Within r²SCAN, tetragonal TiGa (I4₁/amd) is found to have a density of 5.99 g/cm³, a cohesive energy of 4.24 eV/atom and a states at Fermi level of 0.65 per eV per atom.
Within r²SCAN, tetragonal InF (indium monofluoride) (P4/nmm) is found to have a density of 5.58 g/cm³, a cohesive energy of 3.49 eV/atom and a states at Fermi level of 0.018 per eV per atom.
full-Heusler Fe₂CrSi was studied in r²SCAN, where its density equals 7.43 g/cm³ and its cohesive energy equals 4.45 eV/atom.
rhombohedral KNiMn₃O₈ (R3̄m) was studied in r²SCAN+U, where its density equals 3.51 g/cm³.
triclinic TiNb₂Br₆ (P1̄) was studied in r²SCAN+D4, where its density equals 5.03 g/cm³ and its energy above competing phases equals 27 meV/atom.
orthorhombic VCoGe (Pnma) (NM calculation) was studied in r²SCAN, where its density equals 8.03 g/cm³, its cohesive energy equals 4.66 eV/atom and its states at Fermi level equals 0.35 per eV per atom.
rhombohedral K₃Mn₂OsH₉ (R3̄m) was studied in r²SCAN+rVV10, where its density equals 3.58 g/cm³, its energy above competing phases equals 23 meV/atom and its cohesive energy equals 2.88 eV/atom.
Within r²SCAN+rVV10, monoclinic KLaP₂Se₆ (P2₁) is found to have a density of 4.36 g/cm³, an energy above competing phases of 5 meV/atom and a cohesive energy of 3.86 eV/atom.
Within r²SCAN+U, Ni2Fe3F10 (C2/m) is found to have a density of 4.35 g/cm³ and an energy above competing phases of 27 meV/atom.
Within r²SCAN+rVV10, triclinic TlSbS₂ (thallium antimony sulfide) (P1̄) is found to have a density of 6.05 g/cm³, an energy above competing phases of 17 meV/atom and a cohesive energy of 3.23 eV/atom. When TlSbS2 (weissbergite, P-1) is measured, the density is 5.79 g/cm³.
hexagonal DyNi₄B (P6/mmm) was studied in PBE, where its density equals 9.07 g/cm³, its energy above competing phases equals -34 meV/atom and its states at Fermi level equals 0.40 per eV per atom.
Y2NiN2 (I4/mmm) was studied in r²SCAN, where its density equals 6.16 g/cm³, its energy above competing phases equals 92 meV/atom, its cohesive energy equals 5.97 eV/atom and its states at Fermi level equals 0.13 per eV per atom.
Within r²SCAN, rhombohedral Lu₂O₃ (lutetia) (R3̄) is found to have a density of 9.47 g/cm³ and a cohesive energy of 7.27 eV/atom. As measured, Lu2O3 (phase not stated) has a density of 9.42 g/cm³ (cubic).
Within r²SCAN, monoclinic CdAl₂SnN₄ (Pc) is found to have a density of 5.58 g/cm³, an energy above competing phases of 82 meV/atom and a cohesive energy of 4.57 eV/atom.
Within r²SCAN+rVV10, monoclinic W₇Co₄B₇Te₂ (Cm) is found to have a density of 12.50 g/cm³, an energy above competing phases of 106 meV/atom, a cohesive energy of 6.69 eV/atom and a states at Fermi level of 0.45 per eV per atom.
Within r²SCAN+D4, monoclinic LiLa₂BiI₆ (Cm) is found to have a density of 5.42 g/cm³.
Within PBE, rhombohedral SrCaS₂ (R3̄m) is found to have a density of 3.12 g/cm³ and a cohesive energy of 4.57 eV/atom.
Within r²SCAN, orthorhombic Nb₂BN (Cmcm) is found to have a density of 7.92 g/cm³, an energy above competing phases of 30 meV/atom, a cohesive energy of 7.02 eV/atom and a states at Fermi level of 0.26 per eV per atom. In experiments on it, the density is 7.85 g/cm³ (orthorhombic, powder, X-ray density, nitrogen-deficient Nb2BN(1-x), X-ray diffraction).
Within r²SCAN+U, cubic FeCrF₆ (Fm3̄m) is found to have a density of 3.27 g/cm³.
Within r²SCAN, trigonal RbAl(SeO₄)₂ (P3̄m1) is found to have a density of 3.46 g/cm³, an energy above competing phases of 62 meV/atom and a cohesive energy of 4.12 eV/atom.
Within PBEsol, trigonal LiPd₂H₂ (P3̄m1) is found to have a density of 7.75 g/cm³ and a states at Fermi level of 0.21 per eV per atom.
Within r²SCAN, LaRhSi3 (I4mm) is found to have a density of 6.01 g/cm³, an energy above competing phases of -57 meV/atom, a cohesive energy of 5.53 eV/atom and a states at Fermi level of 0.35 per eV per atom.
MnAl2O4 spinel (Fd-3m) was studied in r²SCAN+U, where its density equals 4.15 g/cm³ and its energy above competing phases equals -35 meV/atom. In the lab, it shows a density of 4.03 g/cm³ (galaxite).
Within rev-vdW-DF2, monoclinic Tl₂ZrS₃ (P2₁/m) is found to have a density of 6.48 g/cm³.